Simulation summary

NaSeO2 (P2/c) by r2SCAN+rVV10 => occupation n_4p per Se atom 2.6, Se 4p-band center vs. VBM (occupied states) -4.81 eV, occupation n_2p per O atom 4.9, O 2p-band center vs. VBM (occupied states) -3.25 eV
ZnCr2C (P63/mmc) by r²SCAN => total magnetic moment per atom 0.00 μB/atom
Sc2SrO4 (Cmcm) by r2SCAN shifted to the HSE06 gap => n∞ 1.97, high-frequency dielectric constant ε∞ 3.89, real refractive index (589 nm) 2.01, Δn (long-wavelength limit) 0.022, birefringence at 589 nm 0.025, Vd 39
Zn3Na2F8 (C2/m) by r²SCAN => compression modulus 56 GPa
C13H12N2O4S2 (P-1) by HSE06 => computed smallest direct band-gap energy Eg,dir 2.94 eV, computed energy gap including spin-orbit interaction 2.88 eV
Be3As2O8 (C2/c) by r²SCAN => formation energy relative to the convex hull 0.0 meV atom⁻¹, atomization energy per atom 5.15 eV atom⁻¹, density 3.68 g/cm^3
Rh2SnGe (Pmmn) by r²SCAN => N(EF) 0.29 per eV per atom
YAgW2O8 (C2/m) by r²SCAN => principal component of the electric field gradient at the silver site -8.00 ×10²¹ V/m², ηQ(Ag) 0.31, principal component of the electric field gradient at the yttrium site -5.38 ×10²¹ V/m², ηQ(Y) 0.27
Mn2Zn3O7 (Cmc21) by r2SCAN+U => effective valence band density of states (300 K) 5.5e+20 cm⁻³, separation of the two highest valence bands in the VBM spin channel 0.00 eV, absolute energy difference between the majority- and minority-spin VBMs 0.08 eV
GaCu6Y12 (Im-3) by r²SCAN => atomic volume 25.0 Å3/atom
La4N2Te3 (Pnma) by r2SCAN+rVV10 => shear modulus 25.2 GPa, Young's modulus 65.3 GPa, Poisson ratio 0.30, density 6.24 g/cm^3, hydrostatic bulk modulus 53.7 GPa, universal anisotropy index A^U 0.20
MgSc2V2O8 (C2) by r2SCAN+U shifted to the HSE06 gap => n∞ 1.98, high-frequency dielectric constant ε∞ 3.92, real refractive index (589 nm) 2.04, Δn (long-wavelength limit) 0.114, birefringence at 589 nm 0.123, Vd 19